Formula & Space group & Case & Method & Shortest Sr–S separation, defect charge 0 [Å] & Displacement of Sr from the lattice site in charge state 0 [Å] \\
\hline
Ge$_4$SeS$_3$ & No. 2 & substitutional Sr impurity at the Ge site (SrGe), ordered-alloy cell, site 2i, S coordination number 3, mean interatomic distance to these S atoms 2.44 Å & DFT-HSE06 & 2.89 & 0.46 \\